At the HSE06 level, H on O's site in a stack of monoclinic HfO2(001) between Ti3AlC(001) electrodes (8.7 Å from the electrode's outer plane at interface 1, in the monoclinic HfO2, at a site bonded to 3 Hf, 7.5×10¹³ per cm²) (remark: one site in one model; run without spin; not checked against measurements) shows a formation energy with the electron reservoir at the electrode Fermi level and H$_{2}$ and O$_{2}$ molecules as the atomic reservoirs of 5.83 eV.